DFT results

Task: estimate the PBE result for In4GaAl2P7 (indium gallium aluminum phosphide) (space group R3m) ([11-20] axis strained uniaxially by -3%).
Answer: calculated smallest direct gap 0.635 eV

Task: estimate the WC result for alpha-Sn (space group Fd-3m) (+1.5% biaxial strain in the (001) plane, other dimensions held).
Answer: density of states within about 0.2 eV of the Fermi level 0.095 states/eV per atom